When FeCo3Si8 (No. 221) is calculated with DFT-r2SCAN, the bulk modulus B_0 is 196 GPa.

When La16TbIr15O48(01-1) surface (No. 1) is calculated with DFT-r2SCAN, the γ_surf is 1.30 J m-2.

We ran DFT-r2SCAN on Ru7Cu (No. 164) and found that its V/N is 13.3 Å³ per atom.

When Na substituting for Ca in Tl2CaSe2 (No. 166) is calculated with the study of a defect (r²SCAN+rVV10, against HSE06's band edges), the ΔE_f of the defect at midgap under optimal growth conditions for its formation is -0.98 eV.

When nordenskiöldine (CaSn(BO3)2) is calculated with DFT-r2SCAN, the E_f is -2.63 eV/atom.

We ran DFT-r2SCAN on W17InP2 (No. 123) and found that its E_f is -0.01 eV/atom.

We ran r²SCAN+rVV10 on Hg7Zn8MnSe8S8 (No. 160) and found that its modulus of elasticity in shear is 20 GPa and its E-modulus is 54 GPa.

When TaNi2Pd (No. 129) is calculated with DFT-r2SCAN, the modulus of elasticity in shear is 94 GPa and the E-modulus is 249 GPa.

We ran r²SCAN+U on GaMo7Si15PO48 (No. 1) and found that its D_calc is 3.83 g/cm³.

When ordered Na0.5Li0.5F (No. 123) is calculated with DFT-r2SCAN, the V/N is 10.4 Å³ per atom.

We ran DFT-HSE06 on Li3B13N14 (No. 6) and found that its calculated minimum direct energy gap is 1.34 eV.

We ran r²SCAN+rVV10 on Sm4(HO2)(SeO4)4(OH)3 (No. 1) and found that its D_calc is 4.76 g/cm³ and its energy relative to competing phases is 34 meV/atom.

When Bi2ZnV2O9 (No. 36) is calculated with r²SCAN+rVV10, the D_calc is 6.85 g/cm³, the energy relative to competing phases is 141 meV/atom and the cohesive energy (E_coh) is 4.98 eV/atom.

We ran DFT-HSE06 on KInGe4Se6S4 (No. 82) and found that its calculated minimum direct energy gap is 3.09 eV and its calculated E_gap with SO coupling is 2.79 eV.

When a H interstitial defect in In4Se3 (No. 58) is calculated with a hydrogen-like model (on r²SCAN+rVV10's band mass) (remark: a hydrogen-like estimate), the energy separation between the deepest defect level and the nearest band edge is 0.00 eV and the E_C − E_D is 0.00 eV.

When Li2C2 (No. 71) is calculated with DD-RSH-CAM, the calculated DD-RSH-CAM minimum direct gap minus fundamental gap is 0.06 eV.

We ran DFT-r2SCAN on La6MoO12 (No. 148) and found that its total magnetic moment per atom is 0.00 μB per atom.

When a neutral Se vacancy in Mg11As4Se5 (R-3m) is calculated with DFT-r2SCAN, the ΔM_tot per vacancy is 0.00 μB.

We ran DFT-r2SCAN on CaSc8SiS10 (No. 1) and found that its total magnetic moment per atom is 0.00 μB per atom.

We ran r²SCAN+rVV10 on NaLi2Ti8Ga7Al2 (No. 129) and found that its E_f is -0.44 eV/atom.

When Ca21HgSn6Te28(0001) surface (No. 148) is calculated with DFT-r2SCAN, the γ_surf is 0.30 J m-2.

When K3TeF (No. 221) is calculated with DFT-r2SCAN, the D_calc is 3.02 g/cm³, the energy relative to competing phases is -39 meV/atom and the cohesive energy (E_coh) is 3.09 eV/atom.

When Rb2Cu2ZrTe4 (No. 21) is calculated with DD-r²SCANH with spin-orbit coupling, the calculated E_gap is 2.19 eV.

When the (11-20) surface of Al17P18H3 (R3m) is calculated with DFT-r2SCAN, the γ_surf is 0.84 J m-2.